DFT results

Formula; Space group; System; Functional; Result
ZrTe2; -; sheet, +3% biaxial strain in its plane; PBEsol; "energy relative to the unstrained cell 10.79 meV/atom; mean in-plane stress, positive in tension 1.427 N/m"
NaZn2BO3F2; C2; pressure: 5 GPa; r2SCAN; "density 4.379 g/cm³; mean distance to the nearest neighbour 1.718 Å; shortest distance from Zn to another atom 1.923 Å"
HfTi3Si4; Pmmm; biaxial ε∥ = +3%, (010) plane; SevenNet-l3i5 (machine-learned potential); "energy relative to the unstrained cell 8.088 meV/atom; mean in-plane stress, positive in tension 2.085 GPa"
InSe; -; sheet, +4% uniaxial strain along a shortest lattice vector, other dimensions held; PBEsol; electron effective mass 0.33 electron masses